r²SCAN run on Ga₂B₂AsSb₃ (Pm, #6) finished: density = 5.626 g/cm³, mean distance to the nearest neighbour = 2.348 Å, lattice constant a = 6.827 Å, lattice constant b = 3.952 Å, lattice constant c = 6.962 Å, β of the conventional cell = 109.1 °
GGA-PBE run on BVGe2 (R3m) (remark: not the ground state) finished: density = 4.898 g/cm³, mean distance to the nearest neighbour = 2.195 Å, lattice constant a = 3.476 Å, lattice constant c = 20.12 Å, mean distance from the Ge site to its first shell of neighbours = 2.173 Å
GGA-PBE run on PbGeNAs (P3m1) finished: density = 7.729 g/cm³, mean distance to the nearest neighbour = 2.283 Å, lattice constant a = 3.185 Å, lattice constant c = 9.020 Å, mean distance from the Ge site to its 3 nearest neighbours = 1.982 Å
GGA-PBE run on PbSrZr₂O₆ (lead strontium zirconium oxide) (P4mm, #99) finished: density = 6.431 g/cm³, mean distance to the nearest neighbour = 2.168 Å, lattice constant a = 4.161 Å, mean distance from the Zr site to its 5 nearest neighbours = 2.079 Å